- amorphous In-Ga-Zn oxide (In:Ga:Zn = 10:1:1), O atom (bonded to 4 In at 2.06 to 2.38 Å), defect-free, quenched sample 6: LAK on r2SCAN geometries (remark: such values missed their lab check; a learned potential made the glass) C_Q (e²qQ/h) of ¹⁷O 2.97 MHz
- bare GaAs(110) slab, etch step *GaBr + HBr(g) → *GaBr-Br + H (on 1 As), where Br is shared with Ga (HBr splitting its H-Br bond; once the site has reacted with 1 HBr), 1.35 nm² cell: rev-vdW-DF2//r2SCAN+rVV10 (remark: not checked against measurements; a barrierless path may exist; a higher saddle may lie on the way; the molecule first splits at other atoms; the saddle covers only a later part of the step) forward barrier from the starting geometry of the path 0.79 eV, ΔE‡ measured from the separated reactants -0.45 eV
- H scission step BHOC(CH3)(CHC(CH3)(O))* → BOC(CH3)(CHC(CH3)(O))* + H* on the (100) facet of Rh: harmonic transition-state theory on optB88-vdW//rev-vdW-DF2 (remark: the same calculation in rev-vdW-DF2 missed its lab check on barriers; a bond is so stretched that an adsorbate may be little more than its pieces) log10 of the forward rate coefficient in s⁻¹ at 200 °C 13.0, log10 of the forward rate coefficient in s⁻¹ at 300 °C 13.1, log10 of the forward rate coefficient in s⁻¹ at 400 °C 13.1
- otherwise adsorbate-free Si(001)(2×1), band of the Si-H stretch of SiH bonded to Ge and two Si (one mode per cell) at the reacting site after the step SiH2* → SiH* + H* (bridging neighbouring atoms of two dimers in one row (Ge and Ge)), 2.4 nm² cell: DFT (PBEsol) (remark: not checked against measurements; the product may have lower forms; rough, from few k-points) IR band intensity per simulation cell (sum over both field directions parallel to the surface) 7.7 km/mol
- cubic diamond (C), O-Be pair (O(C)–Be(C)), net spin 1 μB at charge +1 and 0 μB at charge 0: HISS (remark: from an extrapolated curve; such barriers missed their lab check, and real ones can be far lower) classical barrier for hole capture at charge state 0 (configuration-coordinate diagram) 0.04 eV
- bixbyite In2O3 (space group Ia-3), Si on In's site next to Zn on In's site, charge +1, spin 1/2, on the In site with 6 O at a mean 2.19 Å and the In site with 6 O at a mean 2.19 Å, about C1 symmetry, nucleus: In with 6 O at 2.12 to 2.33 Å, 2.12 Å from the atom with the most spin: r2SCAN on HSE06 geometries (remark: a lower, rearranged state exists) C_Q(¹¹⁵In) -85.0 MHz, Voronoi spin population of the atom -0.008 electrons
- InGaZnO4 (space group P2/m), W-Hf pair (W(In)–Hf(In)), with its cations ordered, on the In site with 6 O neighbours at a mean 2.19 Å and the In site with 6 O neighbours at a mean 2.19 Å, net spin 1 μB at charge +3 and 2 μB at charge +2, in a metastable form at charge +2: HSE06 hybrid DFT (remark: the pair isn't bound at some charges; such values missed their lab check) reorganization energy in charge state +3, from the optimized geometry of charge state +2 0.97 eV, Huang–Rhys factor S for relaxation in charge state +3 from the geometry of charge state +2 39, effective mode energy in charge state +3, one-dimensional +3/+2 configuration coordinate 20 meV, effective mode energy in charge state +2, one-dimensional +3/+2 configuration coordinate 23 meV, 0 K emission peak width (FWHM) for capture of a VBM hole by the +2 charge state 0.40 eV
- dimerized Ge(100)-(2×1) with one terminal Ge-H bond per dimer atom, etch step (*Ge)2GeF2 + HF(g) + HF(g) → (*Ge)GeF3 + *GeH + HF(g) (HF breaking the Ge-Ge back bond, with a second HF as the proton's relay; once the site has reacted with 1 HF), 1.28 nm² cell: r2SCAN+rVV10 Ge–F distance of the newly created bond at the product geometry 1.75 angstrom, Ge–H distance of the newly created bond at the product geometry 1.55 angstrom
- wurtzite GaN (space group P6_3mc), vacancy-Mn pair (V(N)–Mn(Ga)), charge +1, spin 2, about Cs symmetry, nucleus: Ga with 4 N at 1.94 to 1.96 Å, 3.13 Å from the atom with the most spin, mean of 2 alike: DD-PBE0 on HSE06 geometries (remark: the isotropic part lacks core polarization) isotropic hyperfine parameter a(⁶⁹Ga) 16.7 MHz, anisotropic part (A∥ − a_iso)/2 of the ⁶⁹Ga hyperfine interaction 1.15 MHz
- amorphous indium gallium oxide with an atomic In:Ga ratio of 1:5, O atom (neighbours Ga at 1.85 Å (which has 4 O), Ga at 1.90 Å (5 O), In at 2.10 Å (6 O); 2.37 Å from the defect) at an O vacancy (charge +2; the missing O was bonded to 1 In and 2 Ga; nearest metals In at 2.3 Å, Ga at 2.5 Å, Ga at 2.9 Å, Ga at 3.1 Å and Ga at 3.3 Å): LAK on r2SCAN geometries (remark: such values missed their lab check; a learned potential made the glass; includes a lasting rearrangement of the glass) C_Q (e²qQ/h) of ¹⁷O 4.98 MHz, asymmetry parameter of the nuclear quadrupole interaction 0.80
- the aqueous equilibrium [WO4]²⁻ + C2H5NO2 ⇌ [WO3(C2H3NO2)]²⁻ + H2O, ligand, in any protonation state: acetohydroxamate: LC-ωPBE-D3(BJ)/SMD//B3LYP-D4 with no outer waters (remark: not checked against measurements, and ωB97M-V/SMD's mean absolute error on binding constants is 9.3 log units) log10(K_eq) at T = 25 °C 0.7
- PtAl (space group P213), free-standing 1.22 nm thick (100) film, 10 atomic layers, both faces Al/Pt-terminated and cut 0.92 Å above the next Al/Pt layer, with 4.2 Cl atoms/nm² adsorbed in an ordered layer on the top face: r2SCAN meta-GGA (remark: not checked against measurements) adsorption energy per Cl atom relative to ½ Cl2 (negative = bound, no ZPE) -2.18 eV
- hydrogen interstitial (H_i) in the vicinity of the Si(001)–SiO2 interface (structural model 2), 1.3 Å into the Si from interface 1, bonded to 2 Si at charge +1, bonded to 1 Si at charge -1: HSE06 hybrid DFT (remark: one site in one model; this method missed its lab check) isotropic 29Si hyperfine parameter at the most spin-polarized atom in charge state 0 -187.6 MHz
- unsupported (101) nanosheet comprising 3 cationic layers of m-Hf0.5Zr0.5O2 (P21/c), Hf and Zr in alternate planes, bare: r2SCAN+rVV10 (remark: not checked against measurements; the film left that phase as it relaxed, and what it became depends on the search; the k-mesh can miss a band edge) ionization energy of the surface with the higher vacuum level 8.98 eV, calculated bandgap (counting any surface states) 5.0 eV
- β-Si3N4(0001) with 6.0 NH2 and 6.0 NH per nm², band of the C-C stretch of CH3 bonded to C (mixed with the N-C stretch of CH3 bonded to N; one mode per cell) at the reacting site after the step N-Hf(NH2)(NEtMe)2* + NH3 → N-Hf(NH2)2(NEtMe)* + HNEtMe (earlier: Hf(NEtMe)4 binds at N-H and loses NEtMe as HNEtMe, then NH3 replaces the grafted group's NEtMe with NH2, releasing HNEtMe), 1.5 nm² cell: r2SCAN+rVV10 (remark: not checked against measurements; the product may have lower forms) integrated IR absorption intensity per cell, polarised along the surface normal 8.0 km/mol
- F⁻-induced Ge–Si bond scission in the SiGe model cluster GeH2(SiH3)-SiH3 in water, no further explicit waters, etchant at 1 mol/L, direct path with no adduct: ωB97M-V/SMD//B3LYP-D4 (remark: this method missed its lab check; no saddle was found, so a constrained structure stands in for it; with so few waters the separated reactants lie too high, so the etchant seems too reactive) electronic energy of the transition state relative to the separated reactants (Ge-F forms and Ge-Si breaks) 79.9 kJ/mol
- bare W(100), one impact of a neutral 8 eV He atom, incident along the normal, on a line that passes 1.29 Å from W at the top and 1.64 Å from W at the top, slab at 0 K, depths below the host's highest atom, negative above it: r2SCAN molecular dynamics (remark: one trajectory, not a mean) change in potential energy ΔU at t = 0.7 fs 0.05 eV, change in potential energy ΔU at t = 4 fs 0.19 eV, change in potential energy ΔU at t = 7.4 fs 0.55 eV, change in potential energy ΔU at t = 10.9 fs 1.49 eV, change in potential energy ΔU at t = 14.9 fs 4.55 eV, change in potential energy ΔU at t = 20.6 fs 5.61 eV
- H interstitial in 3:1:2 (In:Si:Zn) amorphous In-Si-Zn oxide, 145-atom sample no. 3, Fermi level at the conduction band minimum, against ½H2: HISS (remark: a learned potential made the glass; the activation energy is too high, to judge by measurements on In-Ga-Zn oxides) combined formation (lowest) and long-range migration energy, E_f + E_b, in the +1 charge state 0.54 eV
- one Cl atom on free-standing monolayer 1H-WS2 with two S vacancies, one in each face and as close as they can be: HSE06-D3(BJ) on r2SCAN+rVV10 geometries (remark: r2SCAN+rVV10 missed the one such barrier measured; bonds of the sheet break open; partly strain, at r2SCAN+rVV10's lattice constant) transition-state energy E_TS for penetration (isolated-atom reference) 0.19 eV, energy at the through-sheet transition state with respect to half a Cl2 molecule 1.50 eV, transition-state energy for passing through, relative to an adatom on the pristine sheet 0.95 eV
- Hf(NEtMe)4 adsorbed on bare hexagonal La2O3(0001), coverage 0.83 per nm², intact: ωB97M-V//r2SCAN+rVV10 (remark: not checked against measurements) adsorption energy E_ads (negative = exothermic) -2.87 eV
- sinoite (Si2N2O), Sb atom occupying a Si lattice site (Sb(Si)), net spin 0 μB at charge +1 and 1 μB at charge 0: DD-r2SCAN (remark: such barriers missed their lab check, and real ones can be far lower) classical barrier for hole capture at charge state 0 (configuration-coordinate diagram) 1.09 eV, activation barrier for capture of a hole at charge 0, Marcus model 0.59 eV
- Bi at the Σ3 (110) twist grain boundary in bcc Mo, most stable site, one solute atom per 0.84 nm²: r2SCAN meta-GGA minimum Bi-Mo distance from the solute 2.76 angstrom, Bader partial charge of the Bi impurity atom -0.38 e, Voronoi volume V_V of solute Bi 17.2 Å3
- HN(CH3)2 on η2-CuAl(001), Al/Cu termination, axes chosen so that b < c < a: optB88-vdW//rev-vdW-DF2 (remark: the same calculation in rev-vdW-DF2 missed its lab check) E_ads (negative if bound) -1.46 eV, E_f [CH4(g)/NH3(g)/H2(g) reference] 0.42 eV
- Hf (space group P6_3/mmc), Pd diffusing by the vacancy mechanism, on Hf's site, paired with a vacancy of Hf: r2SCAN meta-GGA (remark: not checked against measurements) barrier to migration parallel to the (001) plane 0.77 eV, upper bound on the 3D migration barrier 0.87 eV, highest saddle-point energy for solute jumps, relative to the most stable solute–vacancy pair 0.77 eV, vacancy–solute binding energy, positive for attraction 0.09 eV